AgCo₂Hf (P4/mmm) by r2SCAN+rVV10 → volume 14 Å³ per atom
Pb₄SSe₂Te (R3m), at 4 GPa by mBEEF → volume 28 Å³ per atom
NaCdPS4 (I-4) by DFT (LDA) → volume 25 Å³ per atom
RbO₂Cl (Cmcm), +1% biaxial strain in the (001) plane by DFT (LDA) → volume 18 Å³ per atom
NiAl₃Ba₂Ge₄ (C222) by DFT-r2SCAN (remark: doubtful: it relaxed to a cell whose proportions differ from the given one's by over 8%) → volume 23 Å³ per atom
Ta3Ru (P4/mmm) by HSE12s+SOC → volume 17 Å³ per atom
PbCs₂BrI₃ (Immm) by PET-MAD-S 1.6 (machine-learned potential) → volume 52 Å³ per atom
PdNi₂Si₂ (P4/mbm) by GAM → volume 12 Å³ per atom
Y₂Se₃ (C2/c) by PET-OMat-S (machine-learned potential) → volume 29 Å³ per atom
Ir₄ZrHf₃As₄ (P-43m) by r2SCAN0 → volume 19 Å³ per atom
MnScAsO (P4/nmm) by CHGNet 0.3.0 (machine-learned potential) → volume 16 Å³ per atom
Ag4Zn2InGa (Cmmm), -0.75% uniaxial strain along [001] by DFT-PBEsol → volume 17 Å³ per atom
AcScTeO6 (P312) by DFT-r2SCAN → volume 15 Å³ per atom
Ag₂CaSiSe₄ (I222) by TM → volume 23 Å³ per atom
MgGeN₂ (R-3m) by PET-OMAD-S (machine-learned potential) → volume 9 Å³ per atom
AlRh₃La₂ (R-3m) by DFT-PBEsol → volume 19 Å³ per atom